DFT results

Within optB88-vdW//r²SCAN+rVV10, the reaction O-H* + Ru(PhEt)(Et-chd) → O-Ru(Et-chd)(PhEt·H)* (Ru(PhEt)(Et-chd) = (1-ethyl-1,4-cyclohexadiene)(ethylbenzene)ruthenium) on amorphous SiO2 with 4.1 OH per nm² (1.45 nm² cell) (remark: r2SCAN+rVV10 missed its lab check on barriers; a lower path may exist; an approximate top, which may be no true saddle; one patch of a glass that a learned potential made; the slab has a lower form) is found to have a transition-state energy referenced to the reactants at infinite separation of -0.38 eV.